The 193Ir Mössbauer effect in rhombohedral Sn$_{4}$Ir$_{2}$Ni (No. 166) was studied in r²SCAN, where its quadrupolar splitting for Ir equals -3.07 mm/s, its electric field gradient (EFG) V$_{zz}$ at iridium nuclei equals -19.9 ×10²¹ V/m² and its asymmetry parameter η of the Ir EFG tensor equals 0.00.